DFT results

Within r2SCAN+rVV10, baddeleyite-structured ZrO₂ (001) with a Mo (110) overlayer (remark: this method failed a lab check: a work of adhesion's change between two substrates) is found to have a separation work of 2.24 J/m2, a work of adhesion W_ad (at most 2γ_metal) of 2.24 J/m2 and an equilibrium wetting angle θ_eq of 110 deg.
YB₁₂ (110) (Fm3̄m) on a ScPdSb (110) (F4̄3m) substrate was studied in r2SCAN+rVV10 (remark: this method failed a lab check: work of separation), where its ideal work of separation (W_sep) equals 2.54 J/m2.